Tin at the silicon position in beta-silicon nitride (spin magnetic moments of 0 and 1 μB in charge states 0 and -1, respectively) was studied in HSE (remark: one charge is never the lowest (negative U)), where its generalized coordinate change ΔQ, charge states 0/-1 equals 4.71 amu^½ Å and its largest atomic displacement between the 0 and -1 charge states equals 0.36 angstrom.
Lead at the hafnium position in monoclinic hafnia (P21/c, No. 14) (spin magnetic moments of 0 and 1 μB in charge states 0 and -1, respectively) was studied in HISS (remark: one charge is never the lowest (negative U)), where its generalized coordinate change ΔQ, charge states 0/-1 equals 1.83 amu^½ Å and its largest atomic displacement between the 0 and -1 charge states equals 0.16 angstrom.
Within DD-r2SCAN, a gallium vacancy in wurtzite gallium nitride (spin magnetic moments of 1 and 0 μB in charge states -2 and -3, respectively) is found to have a generalized coordinate change ΔQ, charge states -2/-3 of 1.65 amu^½ Å and a largest atomic displacement between the -2 and -3 charge states of 0.10 angstrom.
Within DD-r2SCAN, a carbon self-interstitial in 4H-silicon carbide (spin magnetic moments of 0 and 1 μB in charge states +2 and +1, respectively) is found to have a generalized coordinate change ΔQ, charge states +2/+1 of 1.03 amu^½ Å and a largest atomic displacement between the +2 and +1 charge states of 0.08 angstrom.
Within HSE, interstitial Mg in diamond cubic Si (Fd-3m) (net spin 0 μB at charge +2 and 1 μB at charge +1) (remark: depends on the cell's size) is found to have a generalized coordinate change ΔQ, charge states +2/+1 of 0.22 amu^½ Å and a largest atomic displacement between the +2 and +1 charge states of 0.01 angstrom.
Within DD-r2SCAN, lead at the silicon position in α-quartz silica (P3221, No. 154) (spin magnetic moments of 1 and 0 μB in charge states -1 and -2, respectively) is found to have a generalized coordinate change ΔQ, charge states -1/-2 of 11.38 amu^½ Å and a largest atomic displacement between the -1 and -2 charge states of 1.16 angstrom.
Within HISS, interstitial Rh in α-Al2O3 (R-3c) (net spin 0 μB at charge -1 and 1 μB at charge -2) (remark: the same atoms are lower as another defect) is found to have a generalized coordinate change ΔQ, charge states -1/-2 of 3.91 amu^½ Å and a largest atomic displacement between the -1 and -2 charge states of 0.31 angstrom.